DFT results

[linear response in r2SCAN] YCoGa₃Ge (I4mm): EPC constant λ calculated with r2SCAN = 0.34
[linear response in r2SCAN] Nb₆PdPt (Pm3̄): EPC constant λ calculated with r2SCAN = 1.14
[linear response in r2SCAN] TiTaRu₂ (Fm3̄m): EPC constant λ calculated with r2SCAN = 0.78
[linear response in r2SCAN] tungsten hemiboride (I4/m): EPC constant λ calculated with r2SCAN = 0.69
[linear response in r2SCAN] ZrTi₂Ga₄ (I4/mmm): EPC constant λ calculated with r2SCAN = 0.44
[linear response in r2SCAN] A15 Mo₃Ge: EPC constant λ calculated with r2SCAN = 0.47 [experiment: electron–phonon coupling constant 0.46 (A15, by McMillan's formula, disordered sample, residual resistivity about 45 uohm cm, mu*=0.1)]
[linear response in r2SCAN] TiZn₂In (P4/mmm): EPC constant λ calculated with r2SCAN = 0.20